Simulation summary

clean W(110), tetrakis(ethylmethylamido)hafnium adsorbed on a full inhibitor layer of trimethoxy(propyl)silane (bound by Si(nPr)(OMe)3 → SiC5H13O2* + CH2O* + ½ H2; 2.0 per nm²), less one molecule per cell,, supercell area of 1.48 nm² | transition-state theory on rev-vdW-DF2//r2SCAN+rVV10 (remark: not checked against measurements; the reference layer relaxed to a lower form; with estimated vibrations) | Arrhenius activation energy of molecular desorption at 250 °C: 1.06 eV | base-10 logarithm of the rate constant for desorption of the intact molecule in s⁻¹ at 150 °C: 7.8 | base-10 logarithm of the rate constant for desorption of the intact molecule in s⁻¹ at 250 °C: 10.2 | base-10 logarithm of the rate constant for desorption of the intact molecule in s⁻¹ at 350 °C: 11.8